CpHf(NMe2)3/Al(111), bare surface (associative (non-dissociative) adsorption at 0.91 nm⁻²) was studied in r2SCAN+rVV10, where its deformation energy of the substrate equals 0.53 eV, its E(adsorbate in adsorbed geometry) − E(relaxed free adsorbate) equals 0.86 eV, its interaction term of the adsorption energy, with adsorbate and surface in their deformed geometries equals -2.26 eV and its non-local van der Waals contribution to the adsorption energy equals -0.70 eV.